- Fdd2 PdF4(010) on P4/nmm BiOCl(001): r2SCAN+rVV10 work of separation W_sep 0.297 J/m^2, shortest distance across the interface 2.70 Å, interfacial dipole shift 2.27 eV
- Fm-3m CaS(100) grown on R-3c Ba3W2O9(01-12): r2SCAN+rVV10 work of separation W_sep 0.576 J/m^2, shortest distance across the interface 2.28 Å, interfacial dipole shift 0.277 eV
- F-43m ZnS(110) grown on P-3m1 CaI2(0001): r2SCAN+rVV10 work of separation W_sep 0.190 J/m^2, shortest distance across the interface 3.64 Å, interfacial dipole shift 0.323 eV
- R-3m Ba3P2O8(0001) grown on Cm ScAl3N4(010) [wurtzite (11-20)]: r2SCAN+rVV10 work of separation W_sep 0.819 J/m^2, shortest distance across the interface 1.92 Å, interfacial dipole shift -1.97 eV